crystal  symmetry  case  functional  remark  result
Fe8S4Te3Se  I4mm  -  rev-vdW-DF2  -  volume 18.3 Å³ per atom
Zr3TiC2Sn2  P3m1, No. 156  neutral Sn antisite on the Ti site, 32 atoms per supercell  r2SCAN  -  mean outward shift of the defect site's first shell of neighbours 0.092 Å; largest shift of a host atom 0.114 Å
Cu3Al  Pmmn  Mg substituting for Al, 1 in 8  PBEsol  -  density of states within about 0.4 eV of the Fermi level 0.308 states/eV per atom
Ca2In3(100) slab  Fdd2, No. 43  film thickness 10.8 Å  HSE06  -  density of states within about 0.2 eV of the Fermi level 0.523 states/eV per atom
Ta4W2Mo3(10-10) slab  P-3m1, No. 164  film thickness 15.6 Å  r2SCAN  -  work function 4.05 eV
YTlSeTe(11-20) slab  P-6m2, No. 187  film thickness 8.4 Å  HSEsol  -  calculated band gap 2.17 eV
WMoSiGe3  Cm  (010) surface, 4.9 Å film  r2SCAN  -  mean distance to the nearest neighbour 2.509 Å; distance between the film's outermost nuclei 3.655 Å; shortest distance between two atoms 2.349 Å
Cs2OsO2F4  C2/m  (010) surface, 12.6 Å film  HSE06  -  mean distance to the nearest neighbour 2.115 Å; distance between the film's outermost nuclei 12.14 Å; shortest distance between two atoms 1.722 Å
WRu2Si  P4/mmm  (110) surface, 6.0 Å film  r2SCAN  -  density of states within about 0.2 eV of the Fermi level 0.677 states/eV per atom
Ta2Pd  Fmmm, No. 69  -  HSE06  doubtful: it includes the strain energy of another functional's geometry  formation energy -0.30 eV per atom
TaNbWVS8  Pmm2, No. 25  -  LDA  doubtful  net magnetic moment 0.00 μB per atom
Zr2NbSe6  C2/m, No. 12  -  LDA  -  density of states within about 0.2 eV of the Fermi level 0.396 states/eV per atom
Ir4Pt4CuNi5  P-1, No. 2  -  PBEsol  -  density of states within about 0.4 eV of the Fermi level 1.433 states/eV per atom; spin polarisation near the Fermi level -1.56 %; largest spin moment on one atom 0.066 μB; energy of mixing from Ir2Pt2Cu3 and Ir2Pt2Ni3 in the C2/m structure -5.536 meV/atom
Hf2ZrS4Se2  C2, No. 5  ultrathin sheet, layer number N = 1  MGGAC  -  electron affinity 5.23 eV
Hf6MoAl  I4/mmm  (100) surface, 11.3 Å film  HSEsol  -  work function 4.12 eV
Y2RhCoC  P4/mmm, No. 123  neutral Co-site vacancy, 30 atoms per supercell  HSE06  -  density of states within about 0.4 eV of the Fermi level 0.381 states/eV per atom